Calculated properties

GaAlN₂ in #156
functional: GW (G0W0 from PBE)
computed bandgap: 4.31 eV

TeMoO6 in P4/mbm
functional: PBEsol
computed lowest direct band-gap energy E_dir: 0.305 eV

RbAlPBr in Cc
functional: PBEsol
average electron effective mass: 0.29 m_e

Y₂AsPSe₈ in #119
functional: LAK
remark: doubtful
D(E) averaged from about 0.4 eV below to about 0.4 eV above EF: 0.092 states/eV per atom

CdSc₂SnO₆ in #187, at 9 GPa
functional: r2SCAN
lattice parameter along the a axis: 3.494 Å
c: 11.75 Å
D_calc: 5.573 g/cm3
mean nearest-neighbour distance: 2.016 Å
minimum first-shell distance around Sc: 2.076 Å
distance from Sc to its farthest first-shell neighbor: 2.336 Å

KMnP in #129, +1.5% biaxial strain in the (001) plane
functional: PBE
remark: not the ground state
perpendicular strain ε⊥ along the (001) normal: -0.967 %

MgHfAs₂ in #166
functional: PET-OMAD-S (machine-learned potential)
volume: 20.1 Å³ per atom

germanium nitride (Ge₃N₄) in #220
functional: HSE06@PBE
computed lowest direct band-gap energy E_dir: 3.376 eV